First-principles data

compound	system	functional	remark	segregation energy from a substitutional site in bulk Mo (negative if bound) [eV]
Ni at the Σ11 (113)[1-10] symmetric tilt grain boundary in bcc Mo	solute on the Mo site 1.5 Å away from the interface plane, boundary area of 0.99 nm² per solute atom	r²SCAN	this method missed its lab check	-0.99
Fe at the Mo/SiO2 coincidence phase boundary, (110) plane of Mo against the O-terminated (0001) plane of α-quartz SiO2	solute on an Mo site 0.8 Å from the interface, one per 1.19 nm², 17:6 cell match, 4.7° rotation, SiO2 strain -0.9% and -4.3%	r²SCAN	not checked against measurements; an idealized interface, with no sites tried inside the SiO2; the partner has distorted	-0.26